Compound, Symmetry, Case, Theory, Remark, Result
orthorhombic Ba2SiO4, Pnma, "In substituting for Si, 1 in 4", HSE06 hybrid DFT, -, lattice constant a 7.592 angstrom; unit-cell edge length b 5.710 angstrom; unit-cell edge length c 10.83 angstrom; mean dopant-site bond length (CN = 4) 2.040 angstrom; atomic volume change ΔΩ/Ω0 4.631 %
(100) CaMnOS surface, Cmc2_1, film thickness 7.5 Å, r2SCAN+rVV10, "not the ground state; doubtful: the cells may differ in a second way, such as a distortion that only some of them made, so their differences needn't come from the stated change", conduction band minimum below the vacuum level 2.33 eV